Simulation summary

cubic WN [Pm3̄m, cubic], diffusion of interstitial He, highest saddle point for 3D diffusion, He coordinated by 6 N, host N displaced from lattice sites; DFT-r2SCAN; minimum He-N distance: 2.14 Å; off-centre distance of helium from the closest ideal nitrogen site (vacated): 1.75 Å